Calculated properties

## tetragonal AgIn₂AsS₂ (I-4m2, #119), at a pressure of 1 GPa
PBEsol+D3 results
computed band gap: 0.00 eV

## tetragonal CaMgCu (P4/nmm, #129)
DFT (r2SCAN) results
computed band gap: 0.00 eV

## orthorhombic Ga₃AlAs₃N (Pmm2, #25)
hybrid DFT (HSE06) results
computed band gap: 0.00 eV

## triclinic Ba₂LaRuO₆ (P-1, #2)
TPSSh results
remark: not the ground state
computed band gap: 1.46 eV

## trigonal Ni₈LiCu₃ (P-3m1, #164)
hybrid DFT (HSE06) results
computed band gap: 0.00 eV

## cubic RbTcF₆ (Fm-3m, #225), under biaxial strain of +1% in the (110) plane
hybrid DFT (HSE06) results
remark: doubtful
computed band gap: 2.14 eV

## trigonal ordered Hf₀.₅Ti₁.₅SiC₃ (P3m1, #156), ε_biax = +1.5% in the (0001) plane, all other strains zero
hybrid DFT (HSE06) results
computed band gap: 1.52 eV

## rutile SnO2 (P42/mnm), +1% biaxial strain in the (100) plane
DFT (r2SCAN) results
computed band gap: 1.62 eV
experimental value: unstrained SnO2 (rutile, P42/mnm): band gap 3.5 eV

## NbOClBr2 (C2), -2.4% uniaxial strain along [100]
DFT (PBEsol) results
computed band gap: 1.91 eV

## HgTe (F-43m), at 4 GPa
SCAN results
computed band gap: 0.00 eV
experimental value: HgTe (zincblende, F-43m) at ambient pressure: band gap 0.0 eV (298 K, zero-gap, direct)

## rhombohedral ordered Mg₀.₄Cd₀.₆S₀.₆Se₀.₄ (R3m, #160), under biaxial strain of -3% in the (0001) plane
hybrid DFT (HSE06) results
computed band gap: 1.76 eV

## hexagonal ScCo₃B₂ (P6/mmm, #191), +1% uniaxial strain parallel to [11-20]
WC results
computed band gap: 0.00 eV

## hexagonal RuAl₄ (P-6m2, #187)
MS1 results
computed band gap: 0.00 eV

## Ba2Cr2OSe2F2 (I4/mmm)
PBEsol+DMFT results
remark: not the ground state
computed band gap: 0.63 eV

## tetragonal Ru₂Al₃ (I4/mmm, #139), +1% uniaxial strain parallel to [100]
hybrid DFT (HSE06) results
computed band gap: 0.00 eV

## tetragonal PbTiS₃ (P4mm, #99)
hybrid DFT (HSE06) results
computed band gap: 1.15 eV

## monoclinic Hf₃Se₄Te₂ (C2/m, #12)
rVV10 results
computed band gap: 0.00 eV

## MgZnK2F6 (Fm-3m), on the lattice of MgZnTl2F6
DD-PBE0 results
computed band gap: 11.48 eV

## tetragonal Pt₂CoAl₃ (P4/mmm, #123)
hybrid DFT (HSE06) results
computed band gap: 0.00 eV

## cubic MoMn₂Si (Fm-3m, #225)
r2SCAN+rVV10 results
computed band gap: 0.00 eV

## tetragonal AgCuZnSiSe₄ (I-4, #82), under biaxial strain of +1% in the (100) plane
PBEsol+U results
computed band gap: 0.51 eV

## La4Ti4SiGeO18 (Cm)
DFT (PBEsol) results
computed band gap: 2.73 eV

## trigonal KGaO₂ (P-3m1, #164)
hybrid DFT (HSE06) results
computed band gap: 5.04 eV

## rhombohedral ordered Sc₀.₅Al₀.₅N (R-3m, #166), [1-100]–[11-20] shear strain: +2.25%
hybrid DFT (HSE06) results
computed band gap: 1.86 eV